Calculated properties

Na₆Ag₆ClF₂₃ (Cm) by DFT (r2SCAN) -> density 4.26 g/cm³, energy above competing phases 17 meV/atom, cohesive energy 3.08 eV/atom
CsPt₂Al (I4̄2d) by DFT (r2SCAN) -> density 8.35 g/cm³, energy above competing phases 576 meV/atom, cohesive energy 4.00 eV/atom